Formula  Space group  Case  Method  Remark  ΔE_sub [eV]
ordered HfSb0.25As0.5P0.25  P-6m2, no. 187  Bi_Sb center, 1 in 4  mBEEF  -  0.7
CsRbCd2Sb2  P-3m1  Ge substituting for Sb, 1 in 8  r2SCAN  -  1.6
ZnBr2 (zinc bromide)  I-42d, no. 122  Hg_Zn center, 1 in 10  LDA  doubtful: it includes the strain energy of another functional's geometry  1.4
MoBiF6  R-3, no. 148  Sb_Bi center, 1 in 4  r2SCAN  -  0.9
ordered Ga0.2Al0.8P0.2As0.8  P1, no. 1  Si_As center (site 4 of 4), 1 in 12  r²SCAN+D3(BJ)-ATM  doubtful  2.5
ordered Sn0.25Si0.25Ge0.5  Pmc2_1, no. 26  Nb_Sn center (site 2 of 2), 1 in 8  MACE-MPA-0 (machine-learned potential)  -  1.6
Ag5InSn  P4/mmm, no. 123  Sb_Sn center, 1 in 4  r²SCAN+D3(BJ)-ATM  doubtful  -0.1
Fe3Te4  R-3  S substituting for Te (3-fold site), 1 in 16  GAM  doubtful: it includes the strain energy of another functional's geometry  -0.3
Mg9Si5  P6_3/m, no. 176  Pt_Si center (site 3 of 3), 1 in 10  r2SCAN  -  -1.3
Cu2HgSnTe4  I-42m  Se substituting for Te, 1 in 16  MACE-MPA-0 (machine-learned potential)  -  -0.2
SnHfSe3  P-1, no. 2  Ta_Hf center, 1 in 6  r²SCAN+rVV10  -  2.5
LaCu2Sb2Se2O4  Fmmm, no. 69  Cd_Cu center, 1 in 6  r²SCAN+rVV10  -  -0.3